Calculated properties

DFT-HSE06 run on C10H4Cl4N2O2 (C2/c) finished: calculated band-gap energy = 3.60 eV
DFT-r2SCAN run on Li4Sr3Sn2N6 (C2/m) finished: electron effective mass me* at 9° to [10−1] = 0.25 m₀, electron effective mass along [010] = 0.27 m₀, electron effective mass me* at 6° to [101] = 0.34 m₀
DFT-r2SCAN run on SrPd2Sn2 (P21/m) finished: ρλ product along the least favorable axis = 32.0 ×10⁻¹⁶ Ω m²
DFT-r2SCAN run on La4RhGa12 (Im-3m) finished: shear modulus = 51.5 GPa, E-modulus = 126 GPa, Poisson's ratio ν = 0.23, volumetric mass density = 7.10 g cm⁻³, modulus of hydrostatic compression = 76.5 GPa, universal elastic anisotropy index = 0.01
r2SCAN+U run on Co3O2F4 (P-1) finished: elastic stiffness constant C24 = -17.1 GPa, elastic stiffness constant C25 = -7.7 GPa, elastic stiffness constant C26 = -16.2 GPa, elastic stiffness constant C34 = -15.5 GPa, elastic stiffness constant C35 = -14.2 GPa, elastic stiffness constant C36 = -3.5 GPa
DFT-r2SCAN run on ordered Na0.5Li0.5PdF3 (R3) finished: formation energy = -2.06 eV/atom
r2SCAN+rVV10 run on KH2SI (Pmma) finished: energy above the hull (EAH) = 37 meV atom⁻¹, cohesive energy Ec = 2.77 eV/atom, volumetric mass density = 2.26 g cm⁻³, formation energy per atom including spin-orbit coupling = -0.740 eV/atom
r2SCAN+rVV10 run on CeTeSe (Immm) finished: local magnetic moment on Ce = 0.82 μB, local magnetic moment on Te = -0.03 μB, local magnetic moment on Se = -0.03 μB
DFT-r2SCAN run on Y2Au3Al4Ge (P-4m2) finished: ρλ product along the least favorable axis = 32.2 ×10⁻¹⁶ Ω m²
DFT-r2SCAN run on Sc3Pt4Zn4 (Immm) finished: electric field gradient (EFG) Vzz at zinc nuclei = -3.90 ×10²¹ V/m², EFG asymmetry parameter η at the Zn site = 0.39, magnitude of e²qQ/h at the Zn site = 11.5 MHz, highest zero-field quadrupole resonance frequency of the Zn nuclei = 3.36 MHz
r2SCAN+rVV10 shifted to the HSE06 gap run on C11H8ClN3O (P-1) finished: long-wavelength index of refraction = 1.86, optical permittivity ε_opt = 3.45, real refractive index (589 nm) = 1.93, birefringence Δn at long wavelengths = 0.528, birefringence Δn at 589 nm = 0.619, νd = 15
DFT-r2SCAN run on Li3Pu3VS8 (R-3m) finished: shortest V–S bond length = 2.50 Å, shortest Li–S bond length = 2.69 Å, shortest Pu–S bond length = 2.74 Å
DFT-HSE06 run on BaFe2As2 (I4/mmm) finished: CBM effective mass = 0.27 m₀
DFT-HSE06 run on Cs2NaCdAs2 (Ibam) finished: largest magnitude of the magnetisation integrated over one As-centred atomic sphere = 0.27 μB
r2SCAN+rVV10 run on C16H26FeSe2Si2 (P-1) finished: energy above the hull (EAH) = 130 meV atom⁻¹, cohesive energy Ec = 4.44 eV/atom, volumetric mass density = 1.71 g cm⁻³
r2SCAN+rVV10 shifted to the HSE06 gap run on C13H16ClCuN3O3 (P-1) finished: long-wavelength index of refraction = 1.76, optical permittivity ε_opt = 3.09, real refractive index (589 nm) = 1.80, birefringence Δn at long wavelengths = 0.379, birefringence Δn at 589 nm = 0.427, νd = 24
DFT-r2SCAN run on YMgSi2 (I4_1/amd) finished: ħω_p (intraband, unscreened) = 3.09 eV, unscreened plasma energy (minimum over polarisation directions) = 1.84 eV, lowest volume plasmon energy Ep = 15.25 eV, solar absorptance at zero transmittance = 43 %, daylight transmission at 10 nm thickness = 23 %, width of the photon-energy range with hyperbolic dispersion = 0.00 eV
r2SCAN+rVV10 run on Rb5O2Cl2 (C2/m) finished: magnetic moment = 0.00 μ_B/atom
DFT-r2SCAN run on Ca2PaN3 (Immm) finished: hole effective mass along the b axis = 0.26 m₀, hole effective mass along the a axis = 12 m₀
DFT-r2SCAN run on Ti4Ni3Zn (R-3m) finished: formation energy = -0.30 eV/atom
r2SCAN shifted to the HSE06 gap run on La2(CN2)3 (C2/m) finished: real part of the refractive index for E ∥ b at 589 nm = 1.81, refractive index for 589 nm light polarised at an angle of 3° to the a-axis = 1.85, index of refraction at 589 nm almost perpendicular to the ab-plane = 2.61
DFT-HSE06 run on CoPd2Ag (R-3m) finished: calculated band-gap energy = 0.00 eV
DFT-r2SCAN run on CsBr2F7 (P2_1/c) finished: energy above the hull (EAH) = 0.0 meV atom⁻¹, cohesive energy Ec = 2.38 eV/atom, volumetric mass density = 3.76 g cm⁻³
DFT-r2SCAN run on ordered ScPt2Ga0.5Al0.5 (P-3m1) finished: formation energy = -1.18 eV/atom